DFT results

## Ba<sub>2</sub>PbNbO<sub>6</sub> [Fm-3m, No. 225]
r2SCAN results
mean atomic volume: 15.7 Å³/atom

## Cs<sub>2</sub>AgGeCl<sub>5</sub> [Cm, No. 8]
DD-r²SCANH with spin-orbit coupling results
DD-r2SCANH minimum direct gap minus fundamental gap: 0.03 eV

## Yb<sub>2</sub>CdPb [P4/mmm, No. 123]
r2SCAN results
calculated E<sub>gap</sub>: 0.00 eV

## CsTlO2 [R-3m]
B3LYP results
mean atomic volume: 19.0 Å³/atom

## Mg4SbS2Br [I-42m]
r²SCAN+rVV10 results
theoretical density: 2.82 g/cc
decomposition energy ΔE<sub>d</sub> (compound minus competing phases): 163 meV/atom
cohesive energy: 3.37 eV/atom

## SmLiSe2 [P3m1, #156]
PBEsol results
PBEsol bandgap without the f bands for the valence state in the Hubbard-I approximation: 1.8 eV

## HfMo<sub>8</sub>Ga [R-3m, No. 166], wavelength: 633, thickness: 10
r2SCAN results
chroma C*: 1
total solar absorptance of a smooth, flat surface: 36 %
VLT of a 10 nm film: 13 %
spectral bandwidth of optical hyperbolicity: 0.00 eV

## ThSiTe [P4/nmm]
r²SCAN+rVV10 results
calculated E<sub>gap</sub>: 0.00 eV